Simulation summary

crystal; symmetry; case; method; remark; electron band mass [mₑ]; lab value
tetragonal Ca2TiPbO6; #123; -; GGA-PBEsol; -; 0.22; -
orthorhombic Al4PAs3; #25; +1% isotropic strain within the (001) plane; r²SCAN+D3(BJ); doubtful; 0.33; -
monoclinic WGePbO6; #3; -; GGA-PBE; -; 1.16; -
monoclinic ScCu2InO4; #12; -0.75% uniaxial strain parallel to [001]; r²SCAN; -; 0.53; -
orthorhombic Cu2MnGeS4; #31; shear strain of +1.5% between the [001] and [100] directions; GGA-PBE; doubtful: the gap is so narrow that the bands may be inverted; 1.40; -
tetragonal scandium orthoaluminate; #140; under 16 GPa; WC; -; 1.06; -
Al2AsSb; R3m; -; GGA-PBEsol; -; 0.10; -
B1 sodium bromide; -; -; GGA-PBE; -; 0.33; -
orthorhombic germanium(IV) selenide; #43; +0.75% isotropic strain within the (001) plane; r²SCAN; -; 0.61; -
monoclinic sodium tetrachloroindate; #12; -; PBE+D3(BJ); -; 0.54; -
α-trisilicon tetranitride; #159; +2.4% uniaxial strain parallel to [0001]; DFT-LDA; -; 0.76; Si3N4 (amorphous): electron mass 0.5 m_e (film, approximate value)
trigonal tin(IV) oxide; #152; -; GGA-PBEsol; -; 0.32; SnO2 (P42/mnm): electron mass 0.3 m_e (density-of-states)